With HISS, we obtain for Ca2La4Pd5Pt (I4/mmm) a N(E) within ~0.4 eV of EF of 0.465 states/eV per atom and a ΔH_mix relative to CaLa₂Pd₃ (P4/mmm) and CaLa₂Pt₃ (P4/mmm) of -12.11 meV atom⁻¹.
With HSE06, we obtain for Y₆BiO₁₂ (R3̄) (-2.4% uniaxial deformation along [0001]) a N(E) within ~0.4 eV of EF of 0.462 states/eV per atom, an E_strain of 5.547 meV atom⁻¹ and an axial stress under uniaxial loading (tensile positive) of -5.379 GPa.
Calculations on TiMo2AlC2 (P63/mmc) with optPBE-vdW yield a N(E) within ~0.4 eV of EF of 0.461 states/eV per atom.
With BLYP, we obtain for Sr₂ZnCuO₄ (Amm2) a N(E) within ~0.4 eV of EF of 0.559 states/eV per atom and a highest spin magnetic moment among all atomic sites of 0.000 Bohr magnetons.